rutile SnO₂, complex formed by Zn substituting for Sn and a H interstitial defect (Zn_{Sn}–Hᵢ), charge state -1 / DFT-r2SCAN (remark: such values missed their lab check) / O 1s EB(defective) − EB(pristine) in the initial-state picture for an atom 1.4 Å from the defect centre: 0.66 eV / O 1s EB(defective) − EB(pristine) in the initial-state picture for an atom 1.7 Å from the defect centre: -0.84 eV / O 1s EB(defective) − EB(pristine) in the initial-state picture for an atom 2.2 Å from the defect centre: -0.88 eV / O 1s EB(defective) − EB(pristine) in the initial-state picture for an atom 2.4 Å from the defect centre: -1.19 eV / O 1s EB(defective) − EB(pristine) in the initial-state picture for an atom 2.7 Å from the defect centre: -0.95 eV / initial-state O 1s core-level binding-energy shift relative to the perfect crystal (single atom 3.0 Å from the defect center, lower value of the 2 inequivalent sites at that distance): -1.07 eV
amorphous Si3N4, reaction Si-N + HF → Si-F + H-N of one molecule with one Si-N bond, at one 1.63 Å bond picked for a low transition state, with the attacked Si bonded to 4 N, and the leaving N to 2 Si at an angle of 113° to the bond / r²SCAN+rVV10 (remark: this method missed its lab check on reaction energies; a learned potential made the glass; the molecule splits at another bond first; the attacked bond doesn't fully break) / reaction free energy ΔG (T = 25 °C, p = 1 bar for each gas): -0.56 eV / reaction free energy ΔG (T = 400 °C, p = 1 bar for each gas): 0.03 eV / reaction free energy ΔG (T = 900 °C, p = 1 bar for each gas): 0.80 eV
bare Pt(111) slab, one impact of a neutral 6.8 eV Xe atom, incident angle 45° (0° = normal), undeflected path 0.70 Å from one Pt and 1.57 Å from a second, both in the top layer, sample at 0 K, depths referenced to the topmost host atom, negative outward / r²SCAN molecular dynamics (remark: one trajectory, not a mean) / Ek(projectile) at t = 129.4 fs: 2.55 eV / Ek(projectile) at t = 141.4 fs: 2.17 eV / Ek(projectile) at t = 201 fs: 3.38 eV / Ek(projectile) at t = 230.1 fs: 3.42 eV / Ek(projectile) at t = 259.1 fs: 3.40 eV / Ek(projectile) at t = 317.6 fs: 3.33 eV
the gas-phase reaction GaMe2(NCO) → GaMe2 + NCO / PBE0-D3(BJ) / initial-state Ga-N bond length for the ligand that is lost: 1.858 Å / total WMBO to the leaving ligand: 0.77 / relaxed force constant of the dissociating bond: 256 N/m / Σq_Bader over the atoms of the leaving ligand, reactant state: -0.70 e / vertical electronic dissociation energy (unrelaxed fragments): 470 kJ mol⁻¹
Zn substituting for Ni at the (110) twin boundary in MnP-type NiSi, substituting on the most open Ni site, one solute atom per 0.68 nm² / DFT-r2SCAN (remark: not checked against measurements) / segregation energy from substitutional solution in the NiSi bulk (negative when the solute is bound): -0.55 eV
bare Ru(0001), reaction HfCpCl3 → C5H4Cl3Hf* + H* (by C-H scission; HfCpCl3 = trichloro(cyclopentadienyl)hafnium) at a full inhibitor layer of butanethiol (bound by BuSH → C4H9S* + ½ H2; 5.7 per nm²), 1.57 nm² cell / r²SCAN+rVV10 (remark: not checked against measurements; from a constrained structure, not a true saddle; the inhibitors move aside, over an unknown barrier) / ETS relative to the separated reactants: 4.87 eV / ΔE‡ (from the adsorbed state): 5.33 eV / transition-state destabilization by the inhibitor (positive if raised), inhibited minus uninhibited surface at their respective best sites: 7.38 eV
alpha-Al₂O₃ (space group #167), complex formed by F substituting for O and a H interstitial defect (F_{O}–Hᵢ), charge -2, C1 symmetry, atom: the defect's H, with 2 Al as neighbours / DFT-r2SCAN / highest local vibrational mode (LVM) frequency with only this atom allowed to move: 2502 cm⁻¹ / middle principal Einstein frequency of the atom with the rest of the lattice held fixed: 1336 cm⁻¹ / lowest vibrational wavenumber from the single-atom partial Hessian (all other atoms frozen): 924 cm⁻¹
Si(100)-(2×1):Cl with one Cl per dimer Si atom, one impact of a neutral 25 eV Ar atom, incident along the normal, on a line that passes 1.91 Å from Si 1.2 Å below the top and 0.14 Å from Si 2.5 Å below the top, slab at 0 K, at the moment of the greatest force on the projectile / RPBE on r²SCAN geometries (remark: not checked against measurements; one trajectory, not a mean) / PE vs. resting slab + distant projectile: 14.48 eV
the aqueous cleavage of the Si-N bond of Si(CH3)3-NHSiH3 (a cluster model of SiCN) by water, 3 further explicit waters, in pure water, direct path with no adduct / ωB97M-V/SMD//B3LYP-D4 (remark: this method missed its lab check; the change with temperature is unreliable; ωB97M-V's Si-N barriers are far below those from measured etch rates) / Gibbs free energy of activation ΔG‡ at 80 °C for the greatest climb from the reactants or any previously reached minimum: 130.1 kJ mol⁻¹ / log10 of the Eyring rate constant per bond (s⁻¹) in pure water at 80 °C: -6.4 / Gibbs free energy of activation ΔG‡ at 160 °C for the greatest climb from the reactants or any previously reached minimum: 143.9 kJ mol⁻¹ / log10 of the Eyring rate constant per bond (s⁻¹) in pure water at 160 °C: -4.4
molybdenite (MoS₂) (space group #194), complex formed by C substituting for S and a H interstitial defect (C_{S}–Hᵢ), 2H polytype, at the measured lattice, charge -1, C3v symmetry, local vibrational mode: the 2nd highest of 5, a bend or wag of H across its bond to C, 2-fold degenerate / DFT-PBEsol / harmonic wavenumber: 811 cm⁻¹
the reaction CoCp(CO)2* → Co(cyclo[CCHCHCHCH])(CO)2* + H* on Al/Co-terminated CoAl(110) / rev-vdW-DF2 (remark: it probably has a faster way to split) / r(C···H) of the scissile bond in the transition structure: 1.53 Å / magnitude of the imaginary vibrational wavenumber at the saddle point, slab kept rigid: 734 cm⁻¹ / net Bader charge on the adsorbate in the activated complex: -1.45 e / zero-point energy correction to the forward activation energy: -0.24 eV
SiO2 on Si(110), Si dangling bond (backed by three Si, a centre of the Pb family) near the interface, 0.9 Å into the Si from interface 1, total charge 0, reaction: Si• + H2O → Si-OH + H / HSE06 + transition-state theory with a kT/h prefactor (remark: one path at one site in one model; the bonds that change differ from those named; the released atom ends up bonded, not free; not checked against measurements) / log10(k_rev/s⁻¹) with zero-point energy correction at 125 °C: 2.1 / log10(k_rev/s⁻¹) with zero-point energy correction at 400 °C: 6.8
monoclinic HfO₂, Co substituting for Hf (Co_{Hf}), charge -2, spin 3/2, about C1 symmetry, nucleus: O with 2 Hf at 1.98 to 2.05 Å and 1 Co at 2.09 Å, 2.09 Å from the atom with the most spin / DFT-HSE06 / site-projected net spin of p character (PAW sphere): 0.023 electrons
α-cristobalite SiO₂(101) surface with 4.9 single silanols/nm², etch step (*O)3SiBr + HF(g) → (*O)3SiF + HBr(g) (HF replacing Br), in-plane cell area of 1.63 nm² / HSE06-D3(BJ)//r²SCAN+rVV10 (remark: r2SCAN+rVV10 missed its lab check on barriers) / intrinsic activation barrier (referenced to the adsorbed reactants): 1.67 eV / TS energy relative to isolated reactants: 1.15 eV / backward activation energy Ea,b (adsorbed products as reference): 1.92 eV
hydroxylated anatase TiO₂(001) (4.7 terminal OH per nm²) with adsorbed CF₂, associative (non-dissociative) adsorption at 0.78 nm⁻² / HSE06-D3//r²SCAN+rVV10 (remark: not checked against measurements; the program warned about an electronic state; the gap nearly closes, so it's sensitive to the cell and method; the real surface's reconstruction is left out; a bond of the surface opens) / Ead (negative values indicate attraction to the surface): -0.98 eV
CuAl2 (space group I4/mcm), randomly placed interstitial C atoms, 6.2 per 100 lattice sites / DFT-PBEsol / ρ: 4.46 g/cm³ / volume change relative to the perfect crystal with the same number of lattice sites (uncertainty at least 0.5 percentage points): 2.7 %
amorphous hydrogenated silicon carbonitride (a-SiCN:H) containing 39 at.% hydrogen (Si₃₆N₂₂C₂₈H₅₄ model), reaction Si-H + H2 → Si-H + H2 of one molecule with one Si-H bond, one site selected for low final-state energy, d(Si–H) = 1.46 Å, attacked Si with 1 H and 3 N neighbors, leaving H with 1 Si / r²SCAN+rVV10 (remark: this method missed its lab check on reaction energies; the glass is a bond-switching model; an exchange, so it measures only a rearrangement of the glass) / ΔE_rxn (vs. free molecule + empty glass, by-product removed to the gas phase, negative = favourable): -0.41 eV
WF₃Cl⁺ formation from gas-phase WF₃Cl₂ (e⁻ + WF₃Cl₂ → WF₃Cl⁺ + Cl + 2e⁻) / PBE0-D3(BJ)//ωB97X-D3(BJ) (remark: not checked against measurements) / minimum energy thermochemically required for the reaction at 0 K: 11.90 eV
transition state of the gas-phase oxidative addition Ru(dmbd)(CO)2 + HCl → RuH(dmbd)Cl(CO)2, singlet path, step 2 of 2; dmbd: 2,3-dimethylbutadiene / ωB97X-D3(BJ) / imaginary frequency magnitude: 689 cm⁻¹ / Hirshfeld fragment charge (first reactant): 0.17 e
gas-phase dissociative electron attachment e⁻ + SnH3Ph → SnH3⁻ + Ph / ωB97M-V//ωB97X-D3(BJ) (remark: not checked against measurements) / minimum energy thermochemically required for the reaction at 0 K: 1.44 eV
TiAl₃ (space group #139), B interstitial migration / RPBE on rescaled r²SCAN geometries (remark: not checked against measurements) / classical (001) in-plane migration barrier (no ZPE): 1.30 eV / ZPE-corrected (001) in-plane migration barrier (ZPE from r2SCAN): 1.26 eV
step in which adsorbed TaI₅ and adsorbed AlH₃ react to give adsorbed AlH₃I and adsorbed TaI₄ on Al-terminated Al₃Ta(110) / harmonic transition-state theory on r²SCAN+rVV10//rev-vdW-DF2 (remark: the same calculation in rev-vdW-DF2 missed its lab check on barriers; further bonds break past the saddle) / lg(kf/s⁻¹) at 200 °C, site-normalised, unit coverages: 7.1 / lg(kf/s⁻¹) at 300 °C, site-normalised, unit coverages: 8.0 / lg(kf/s⁻¹) at 400 °C, site-normalised, unit coverages: 8.6 / log10(k_rev/s⁻¹) at 300 °C, per site at unit coverages: -2.3
gaseous MoF5(OH), name: pentafluoro(hydroxo)molybdenum / PBE0-D3(BJ)//ωB97X-D3(BJ) (remark: not checked against measurements) / ionization energy without geometry relaxation: 13.52 eV / adiabatic ionisation potential (AIP): 11.69 eV / electron affinity at the fixed neutral geometry: 3.00 eV / AEA: 3.65 eV / vertical electron detachment energy of the anion: 4.21 eV
Zr-doped t-HfO₂ (P42/nmc, 50% Zr on cation sites), σ = 0, single SQS configuration, Hf₁₆Zr₁₆O₆₄ / HSE06 on r²SCAN+rVV10 geometries (remark: the same calculation in r2SCAN+rVV10 missed its lab check) / relative energy with respect to the ferroelectric Pca2_1 phase: 54.1 meV per formula unit